Simulation summary

formula; space group; system; measured; functional; remark; surface energy [J/m²]
(0001)-oriented LiZr₂N₃ surface; P3̄m1, #164; alt. termination; -; r2SCAN meta-GGA; may be polar; 1.94
FePd6AlB; P4; (100) surface; -; r2SCAN meta-GGA; -; 1.70
(101)-oriented SiO₂ surface; I4̄2d, #122; -; SiO2 (phase not stated): mean surface energy = 0.307 J/m² (silica); r2SCAN meta-GGA; may be polar; 1.65
(131)-oriented BaHgSnTe₄ surface; Fdd2, #43; -; -; r²SCAN+rVV10; -; 0.38
(001)-oriented C₁₆TeS₂ surface; P1̄, #2; -; -; r²SCAN+rVV10; -; 0.20
(331)-oriented GdNi₂O₄ surface; Fd3̄m, #227; -; -; r2SCAN meta-GGA; -; 1.12
TlNdTe2; R-3m; (10-17) surface; -; r²SCAN+rVV10; -; 0.42
(022̄7)-oriented ScTi₄Mn₂ surface; R3̄m, #166; -; -; r2SCAN meta-GGA; -; 1.77
(111̄)-oriented MoMn₄C₂ surface; P2₁, #4; -; -; r2SCAN meta-GGA; -; 2.11
(100)-oriented MgNi₆Ga surface; P4/mmm, #123; -; -; DFT (PBEsol); -; 2.10
(010)-oriented Bi₂Mg₁₀Te₇ surface; Imm2, #44; -; -; r²SCAN+rVV10; -; 0.40
(111)-oriented Mn₂MoF₇ surface; C2, #5; -; -; r2SCAN meta-GGA; -; 0.59